DFT results

low-density a-InGaZnO4 (ρ = 5.24 g/cm³), Ga atom (neighbours O at 1.82, 1.84, 1.87 and 1.89 Å; nearest metal Zn at 3.11 Å), defect-free, quenched sample 7
functional: LAK ΔSCF on r2SCAN geometries
remark: not checked against measurements; a learned potential made the glass
Ga 2p core-level binding energy shift relative to the Ga average in the defect-free film: 0.07 eV

amorphous Ga-Zn oxide (Ga:Zn = 1:2), Ga atom (with a share of the trapped electrons; neighbours O at 1.88, 1.90 and 1.97 Å; nearest metal Zn at 2.39 Å; 3.44 Å from the defect) at an O vacancy holding one H (charge -1; as H on metal; the missing O was bonded to 2 Ga and 2 Zn; nearest metals Ga at 1.8 Å, Zn at 2.6 Å, Zn at 2.8 Å, Zn at 3.3 Å and Zn at 3.4 Å)
functional: HSE06 ΔSCF on r2SCAN geometries
remark: not checked against measurements; a learned potential made the glass; metals trap two of the electrons, and in HSE06 such forms are almost never as stable as charge +1; includes a lasting rearrangement of the glass; without the cell's charged background, about 0.2 eV higher per unit of positive charge
Ga 2p core-level binding energy shift relative to the Ga average in the defect-free film: -0.76 eV

In-Ga-Zn oxide (amorphous, 1:1:2 metal atomic ratio), Ga atom (neighbours O at 1.82, 1.85, 1.85 and 1.89 Å; nearest metal Zn at 2.97 Å), defect-free, quenched sample 2
functional: LAK ΔSCF on r2SCAN geometries
remark: not checked against measurements; a learned potential made the glass
Ga 2p core-level binding energy shift relative to the Ga average in the defect-free film: -0.09 eV

amorphous Ga2O3, Ga atom (neighbours O at 1.77, 1.86 and 1.92 Å; H at 1.56 Å; nearest metal Ga at 2.94 Å; 1.56 Å from the defect) at an O vacancy holding two H (charge 0; as two H on metals; the missing O was bonded to 4 Ga; nearest metals Ga at 1.8 Å, Ga at 2.1 Å, Ga at 2.2 Å, Ga at 2.3 Å and Ga at 3.2 Å)
functional: HSE06 ΔSCF on r2SCAN geometries
remark: not checked against measurements; a learned potential made the glass
Ga 2p core-level binding energy shift relative to the Ga average in the defect-free film: -0.15 eV

amorphous Ga-Zn mixed oxide with a molar Ga-to-Zn ratio of 5:1, metal atom (of those within 4 Å) whose 1s level changes most at interstitial H (charge +1)
functional: r2SCAN ΔSCF
remark: not checked against measurements; a learned potential made the glass; without the cell's charged background, about 0.2 eV higher per unit of positive charge; some sites include a lasting rearrangement of the glass
mean Ga 2p core-level binding-energy shift over 4 Ga sites (relative to the Ga mean in the defect-free film): 0.18 eV
minimum Ga 2p core-level binding-energy shift over 4 Ga sites (relative to the Ga mean in the defect-free film): -0.09 eV
maximum ΔE_B(Ga 2p) over 4 Ga-occupied sites, referenced to the mean for Ga in the defect-free film: 0.46 eV
mean Zn 2p core-level binding-energy shift over 4 Zn sites (relative to the Zn mean in the defect-free film): 0.21 eV
minimum Zn 2p core-level binding-energy shift over 4 Zn sites (relative to the Zn mean in the defect-free film): -0.55 eV
maximum ΔE_B(Zn 2p) over 4 Zn-occupied sites, referenced to the mean for Zn in the defect-free film: 0.97 eV

epitaxial Al0.25Ga0.75N on GaN(0001) with no misfit strain relaxation, Ga atom (bonded to 4 N at 1.89 to 2.32 Å and 1 H at 1.94 Å; bonded to the added H; 6.0 Å into the Al0.25Ga0.75N from the interface at the Ga face (0001) of GaN) at interstitial H (charge +1; 4.9 Å into the Al0.25Ga0.75N from the interface at the N face (000-1) of GaN) in a stack
functional: HSE06 ΔSCF
remark: atoms' shifts narrowly missed their lab check; one small model of the interface; the alloy is an ordered stand-in; includes this model's interface dipole
Ga 2p BE shift (reference: mean line position inside defect-free GaN): 1.22 eV

amorphous In-Ga oxide (In:Ga = 1:1), Ga atom (neighbours O at 1.82, 1.83, 1.84 and 1.92 Å; nearest metal In at 2.77 Å), defect-free, quenched sample 3
functional: HSE06 ΔSCF on r2SCAN geometries
remark: not checked against measurements; a learned potential made the glass
Ga 2p core-level binding energy shift relative to the Ga average in the defect-free film: 0.11 eV

zinc-blende gallium arsenide (F-43m), substitutional Sn impurity at the Ga site, charge +1, atom: Ga with 4 As at 2.44 to 2.47 Å, 4.1 Å from the defect
functional: r2SCAN ΔSCF
remark: such values missed their lab check, which had only other elements; one k-point can split like atoms by about 0.3 eV
change in gallium 2p binding energy from its perfect-crystal value: 0.26 eV
initial-state contribution to the Ga 2p core-level shift relative to the perfect crystal: 0.27 eV
ΔE_B(Ga 2p) due to final-state effects (vs. the pristine host): -0.01 eV